Calculated properties

## Si/C co-substituted wurtzite Al0.75Sc0.25N (4.17% of cation sites Si, 4.17% of anion sites C), stress-free, single Al34Sc12Si2C2N46 special quasirandom structure, lowest-barrier path found without constraints for polarization reversal in 48 formula units
r²SCAN+rVV10 results
volume per cation site (TS): 22.73 Å3
c/a (TS): 1.535
calculated band gap E_g (at the transition state): 3.07 eV

## ferroelectric Pca21-phase ZrO2 with uncompensated V_O (1.56% of O sites), (001) film at -2% biaxial strain, Zr32O63 cell, lowest unconstrained path found for polarization reversal in 32 formula units
r²SCAN+rVV10 results
volume per cation site (TS): 32.97 Å3
calculated band gap E_g (at the transition state): 1.95 eV

## zirconium-doped wurtzite AlN (6.25% of the cation sites) with 2.08% compensating cation vacancies, (0001)-oriented film at +2% epitaxial strain, biaxial, one Al44Zr3N48 special quasirandom structure, uniform switching through the hexagonal layered (h-BN-type) phase
r²SCAN+rVV10 results
volume per cation site (TS): 19.35 Å3
c/a (TS): 1.348
calculated band gap E_g (at the transition state): 2.93 eV

## sphalerite-type AlN with Be and Si occupying 25% and 25% of the cation sublattice, respectively, no applied stress, one SQS realization with cell contents Al24Be12Si12N48
r²SCAN+rVV10 results
volume per cation site: 18.83 Å3

## antipolar Pbca-HfO2 with 6.25% of the host cations replaced by calcium and 3.12% of the oxygen sites left vacant to compensate, lattice-matched to the polar phase's (001) plane under 0% biaxial strain, own minimum-energy orientation, cation disorder from a single Hf30Ca2O62 SQS
r²SCAN+rVV10 results
volume per cation site: 33.40 Å3
average biaxial film stress σ_f (compressive negative): 1.5 GPa

## Pbcn-HfO2 containing 3.12 at.% Sc (cation basis) and 1.56 at.% H (anion basis), no applied stress, one SQS realization with cell contents Hf31ScO63H
r²SCAN+rVV10 results
volume per cation site: 36.39 Å3

## AlN with dual cation substitution by Be (12.5%) and Zr (12.5%) in the layered-hexagonal (h-BN-type) phase, layers held planar, no applied stress, one SQS realization with cell contents Al36Be6Zr6N48
r²SCAN+rVV10 results
volume per cation site: 20.34 Å3
lattice parameter ratio c/a: 1.298

## scandium-doped wurtzite ZnO (8.33% of the cation sites) with 4.17% compensating cation vacancies, stress-free, single Zn42Sc4O48 special quasirandom structure, lowest-barrier path found without constraints for polarization reversal in 48 formula units
r²SCAN+rVV10 results
volume per cation site (TS): 24.01 Å3
c/a (TS): 1.568
calculated band gap E_g (at the transition state): 1.54 eV

## antipolar Pbca-Hf0.5Zr0.5O2 with 6.25% of the host cations replaced by barium and 3.12% of the oxygen sites left vacant to compensate, lattice-matched to the polar phase's (111) plane under 0% biaxial strain, own minimum-energy orientation, cation disorder from a single Hf15Zr15Ba2O62 SQS
r²SCAN+rVV10 results
volume per cation site: 34.06 Å3
average biaxial film stress σ_f (compressive negative): 1.0 GPa

## Hf0.5Zr0.5O2:(Y,Ta) in the polar Pca2₁ phase, on 6.25% and 6.25% of cation sites respectively, ε = 0% (biaxial), (001) film, Hf14Zr14Y2Ta2O64 SQS supercell, uniform P reversal along the tetragonal-mediated path
r²SCAN+rVV10 results
volume per cation site (TS): 33.76 Å3
calculated band gap E_g (at the transition state): 4.35 eV

## Sn-doped orthorhombic Pbcn Hf0.5Zr0.5O2 with 6.25% of cation sites doped, lattice-matched to the polar phase's (001) plane under -2% biaxial strain, own minimum-energy orientation, cation disorder from a single Hf15Zr15Sn2O64 SQS
r²SCAN+rVV10 results
volume per cation site: 36.27 Å3
average biaxial film stress σ_f (compressive negative): -2.4 GPa

## AlN with dual cation substitution by Mg (8.33%) and Si (8.33%) in the layered-hexagonal (h-BN-type) phase, layers held planar, in-plane lattice fixed to that of wurtzite (0001) at +1% biaxial strain, one Al40Mg4Si4N48 special quasirandom structure
r²SCAN+rVV10 results
volume per cation site: 18.57 Å3
lattice parameter ratio c/a: 1.385
average biaxial film stress σ_f (compressive negative): -26.4 GPa